monazite-type BiPO4 (P21/c), C on O's site, site 4e at 0.35 0.6 0.04, in the growth that favours it most; r2SCAN with HSE06 band edges (remark: further charges may be stable); formation energy at the VBM for charge state +4 -6.27 eV; formation energy at the VBM for charge state +3 -3.08 eV; formation energy at the VBM for charge state +2 -0.59 eV; formation energy at the VBM for charge state +1 1.67 eV; formation energy at the VBM for charge state 0 4.12 eV; formation energy at the VBM for charge state -1 6.86 eV
BN (F-43m, no. 216), oxygen on the nitrogen site (O(N)), growth conditions giving the lowest defect formation energy; r2SCAN with HSE06 band edges (remark: further charges may be stable); formation energy at the VBM for charge state +1 -1.57 eV; formation energy at the VBM for charge state -1 9.86 eV
(100)-oriented C2NiTm surface (Amm2, no. 38), terminated by half a layer of Tm, with NiC2 beneath; DFT-r2SCAN; surface energy σ 2.06 J m-2
(010)-oriented alpha-Al2Ca3N4 surface, N-terminated, with CaAl beneath; DFT-r2SCAN; surface energy σ 1.54 J m-2
(001)-oriented B2PuRu surface (Pnma, no. 62), Ru-terminated, with Pu beneath; DFT-r2SCAN; shift of the outer Ru atoms toward the vacuum, relative to the slab midplane -0.28 Å
F5KLiY (P21/c, no. 14), fluorine interstitial (F(i)), growth conditions giving the lowest defect formation energy; r2SCAN with HSE06 band edges; defect formation energy at mid-gap -0.75 eV
(100)-oriented MgSi2Sr surface (Pnma, no. 62), Sr-terminated, with Si beneath and, on the other side, Mg-terminated, with Si beneath; DFT-r2SCAN; average surface energy 0.89 J m-2; average isotropic surface stress (positive = tensile) 1.2 N/m
γ-CuMoO4 (P-1), (010) surface, ending in O over MoO, Cu, O, O and O, from the bulk band edges; DFT-r2SCAN; E_vac − E_VBM 7.14 eV